{"formula": "monoclinic Zr4Ta2SiC4", "sg": "No. 12", "case": "4 GPa", "xc": "r2SCAN+SOC", "theoretical electronic band gap [eV]": 0.0}
{"formula": "trigonal TiV3Si2C6", "sg": "No. 156", "xc": "hybrid DFT (HSE06)", "theoretical electronic band gap [eV]": 0.0}
{"formula": "monoclinic Mg2HgZnSeTe3", "sg": "No. 6", "xc": "MN12-SX", "theoretical electronic band gap [eV]": 1.7}
{"formula": "hexagonal Pu2Ir intermetallic", "sg": "No. 189", "xc": "hybrid DFT (HSE06)", "theoretical electronic band gap [eV]": 0.0}
{"formula": "orthorhombic CdPb3Zn2O6 (cadmium lead zinc oxide)", "sg": "No. 35", "xc": "GW (G0W0 from r2SCAN)", "theoretical electronic band gap [eV]": 1.6}
{"formula": "hexagonal GaB2As3", "sg": "No. 186", "case": "fixed AlB2As3 cell", "xc": "hybrid DFT (HSE06)", "theoretical electronic band gap [eV]": 0.6}
{"formula": "tetragonal SrPbZn2Cl8 (strontium lead zinc chloride)", "sg": "No. 82", "case": "fixed SrCaZn2Cl8 cell", "xc": "hybrid DFT (HSE06)", "theoretical electronic band gap [eV]": 5.6}
{"formula": "Cs2GeI4", "sg": "I4/mmm", "xc": "DFT (PBEsol)", "theoretical electronic band gap [eV]": 0.9}
{"formula": "monoclinic CdTeSe2", "sg": "No. 12", "xc": "vdW-DF3-opt2", "theoretical electronic band gap [eV]": 0.0}
{"formula": "orthorhombic Mn5Co intermetallic", "sg": "No. 47", "xc": "rMS-RPBEl", "theoretical electronic band gap [eV]": 0.0}
{"formula": "LuSeO3F", "sg": "P-1", "case": "-1.5% biaxial strain in the (001) plane, other dimensions held", "xc": "hybrid DFT (HSE06)", "remark": "doubtful", "theoretical electronic band gap [eV]": 5.4}
{"formula": "SiClF3", "sg": "Cmc21", "case": "at 3 GPa", "xc": "M06", "theoretical electronic band gap [eV]": 8.9}
{"formula": "orthorhombic ZnHfO3 (zinc hafnium oxide)", "sg": "No. 38", "xc": "DFT (r2SCAN)", "theoretical electronic band gap [eV]": 2.9}
{"formula": "Ba2Au2Zn", "sg": "C2/m", "case": "+0.8% biaxial strain in the (001) plane", "xc": "HSE03", "theoretical electronic band gap [eV]": 0.0}
{"formula": "monoclinic Y6N5F", "sg": "No. 12", "xc": "DFT (r2SCAN)", "theoretical electronic band gap [eV]": 0.0}
{"formula": "chalcopyrite CdSnP2", "sg": "No. 122", "case": "+1% (100) biaxial strain", "xc": "hybrid DFT (HSE06)", "theoretical electronic band gap [eV]": 1.2, "lab value": "unstrained CdSnP2 (chalcopyrite, I-42d): band gap 1.17 eV (298 K, direct)"}
{"formula": "YZr2Co3", "sg": "P4/mmm", "xc": "EV93", "theoretical electronic band gap [eV]": 0.0}
{"formula": "stannite Cu2ZnGeS4", "xc": "LAK", "theoretical electronic band gap [eV]": 0.9, "lab value": "band gap 2.25 eV (stannite, 300 K, direct)"}
{"formula": "rhombohedral Al5NPAs3", "sg": "No. 160", "case": "1.5 GPa", "xc": "HSE12s", "theoretical electronic band gap [eV]": 0.6}
{"formula": "trigonal SrTlO6I", "sg": "No. 149", "xc": "DD-r2SCANH", "theoretical electronic band gap [eV]": 4.5}
{"formula": "rhombohedral SbInF6", "sg": "No. 148", "case": "(0001) biaxial strain, ε∥ = -2.25%, ε⊥ = 0", "xc": "sX-LDA", "theoretical electronic band gap [eV]": 4.3}
{"formula": "CdHg3S4", "sg": "R3m", "xc": "SCAN", "theoretical electronic band gap [eV]": 0.0}
{"formula": "PbSnTe2", "sg": "P4/mmm", "xc": "hybrid DFT (HSE06)", "theoretical electronic band gap [eV]": 0.3}
{"formula": "triclinic C12H12Cl4N2Pd", "sg": "No. 2", "xc": "DFT (PBEsol)", "theoretical electronic band gap [eV]": 1.1}